First-principles data

Q: What does DD-PBE0 on HSE06 geometries give for nickel incorporated on the germanium sublattice (Ni_Ge) in tetragonal germanium oxide (charge -1, spin 1/2, about D2h symmetry, nucleus: Ni with 6 O at 1.88 to 2.00 Å, part of the defect and with the most spin) (remark: transition-metal guests' couplings missed their lab check; much of the isotropic part may be the PAW potential's error; the orbital term is left out, and may be large)?
A: The isotropic ⁶¹Ni hyperfine interaction is 56.2 MHz.

Q: What does HSE06 give for nickel incorporated on the titanium sublattice (Ni_Ti) in rutile (titania) (charge +1, spin 1/2, about C1 symmetry, nucleus: Ni with 6 O at 1.85 to 1.89 Å, part of the defect, 1.85 Å from the atom with the most spin) (remark: transition-metal guests' couplings missed their lab check; this charge is never the stable one; the ground state is unsure)?
A: The isotropic ⁶¹Ni hyperfine interaction is 18.2 MHz and the axial nickel-61 hyperfine coupling constant b (convention A∥ = a + 2b) is -1.74 MHz.

Task: estimate the PBEsol on HSE06 geometries result for nickel incorporated on the lanthanum sublattice (Ni_La) in hexagonal lanthanum(III) oxide (space group P-3m1, No. 164) (charge 0, spin 3/2, about C3v symmetry, nucleus: Ni with 4 O at 1.86 to 1.94 Å, part of the defect and with the most spin) (remark: transition-metal guests' couplings missed their lab check; much of the isotropic part may be the PAW potential's error; the orbital term is left out, and may be large).
Answer: isotropic ⁶¹Ni hyperfine interaction 29.8 MHz